DFT results

[r²SCAN+rVV10] 5-cation-layer free-standing (111) slab of cubic P4̄3m ZrO₂, 1 HF(ads) per side per cell, cell area 45 Å² (remark: not checked against measurements; the film left that phase as it relaxed, and what it became depends on the search; sensitive to the arrangement of H): absolute value of the vacuum-level discontinuity across the film = 0.01 eV
[HSE06 on r²SCAN+rVV10 geometries] isolated slab with 6 metal-atom layers built from bulk P21/c HfO₂ in the (100) orientation, 2 NH₃(ads) per side per cell, cell area 27 Å² (remark: not checked against measurements; sensitive to the arrangement of H): absolute value of the vacuum-level discontinuity across the film = 0.02 eV, ionisation potential shift relative to the clean slab (measured from the bulk valence band maximum, averaged over the two faces) = -3.58 eV
[HSE06 on r²SCAN+rVV10 geometries] unsupported 6-cation-layer Hf₀.₅Zr₀.₅O₂ (100) slab cleaved from the antipolar Pbca phase, indices in the a, b, c = 10.0, 5.2, 5.1 Å setting, Hf/Zr alternating plane by plane, after adsorption of 3 H₂O per side per 27 Å² cell (remark: not checked against measurements; some molecules are loosely bound and turn easily; sensitive to the arrangement of H): absolute value of the vacuum-level discontinuity across the film = 1.39 eV, ionisation potential shift relative to the clean slab (measured from the bulk valence band maximum, averaged over the two faces) = -0.59 eV